Simulation summary

## K₂AlH₅ in No. 123, Si atom occupying an Al lattice site (Si_Al), 1 of 4 replaced
r2SCAN results
remark: doubtful
net spin moment of the cell: 0.407 μB
largest spin moment on one atom: 0.011 μB